Calculated properties

Calculations on NaLaNiCuAs2 (space group P-6m2) (2:2 superlattice) with SevenNet-l3i5 (machine-learned potential) yield a shear modulus (Hill average) of 23.56 GPa, a Young's modulus (Hill average) of 60.07 GPa, an elastic constant C11 of 116.2 GPa, an elastic constant C12 of 53.17 GPa, an elastic constant C13 of 27.42 GPa and an elastic constant C33 of 36.34 GPa.
With DFT-r2SCAN, we obtain for MnZnMo2O8 (space group P2) (1:1 superlattice) a largest spin moment on one atom of 4.364 μB.
Calculations on WIr2 (space group C2/m) with DFT-HSE06 yield a density of states within about 0.4 eV of the Fermi level of 0.639 states/eV per atom.
Calculations on LaV2Si2C (space group P4/mmm) with DFT-r2SCAN yield a formation energy of -0.7 eV per atom.
Calculations on BaSrZr2As4 (space group P-3m1) (2:2 superlattice) with SevenNet-0 (machine-learned potential) yield a shear modulus (Hill average) of 23.49 GPa, a Young's modulus (Hill average) of 61.97 GPa, a Poisson's ratio (Hill average) of 0.319, a longitudinal speed of sound in a polycrystal of 3.990 km/s, a transverse speed of sound in a polycrystal of 2.057 km/s and an elastic Debye temperature of 230.2 K.
Calculations on CsLuTe2 (space group R-3m) with DFT-PBEsol yield a formation energy of -1.3 eV per atom.
Calculations on HfZrB (space group P2/c) (2:2 superlattice) with MACE-MPA-0 (machine-learned potential) yield a formation energy of -0.5 eV per atom.
Calculations on Pt3PdCoNiSi6 (space group Pm) with DFT-HSE06 yield a volume of 13 Å³ per atom.
With DFT (LDA), we obtain for Ga2AlInO4 (space group R-3m) (1:1 superlattice) a density of states within about 0.4 eV of the Fermi level of 0.078 states/eV per atom.
With revTPSS, we obtain for Ta2Pd (space group P4/nmm) a volume of 17 Å³ per atom.
With DFT-r2SCAN, we obtain for Pd4CoNi (space group P4/nmm) a magnetic moment of 0.7 μB per atom.
Calculations on MgZrCo4 (space group F-43m) with PBEsol+DMFT yield a calculated band gap of 0.0 eV.